DFT results

Formula; Space group; System; Theory; Result
Al2BP2As; I-4m2, #119; point defect Ge_P, site fraction 1/18; PET-OMAD-S (machine-learned potential); ΔE_sub 1.40 eV
La8PtAu2; C2/m, #12; (110) surface, 10.0-Å-thick slab; r2SCAN meta-GGA; surface energy 0.85 J m⁻²
BaIrPdIn2; Cmme, #67; point defect Pb_In (5-fold site), site fraction 1/12; PET-OMat-S (machine-learned potential); ΔE_sub 0.35 eV
Sc3GaO; Pm-3m, #221; point defect Ga_Sc (q = 0), 40 atoms per supercell; GGA-PBEsol; density of electronic states g(E) within roughly 0.4 eV on either side of the Fermi level 0.604 states/eV per atom
Cs2Te3; Immm, #71; (100) surface, 4.4-Å-thick slab; r2SCAN meta-GGA; conduction band minimum below the vacuum level 2.33 eV
TiNbSi4; F222, #22; (110) surface, 8.3-Å-thick slab; GGA-PBEsol; electron work function 4.26 eV
MnCo4In3; C2/m, #12; -; r2SCAN meta-GGA; V/N 14.3 Å3/atom
Sb2STe2; R-3m; sheet, 1 layer; TM; m_e* 0.11 m_e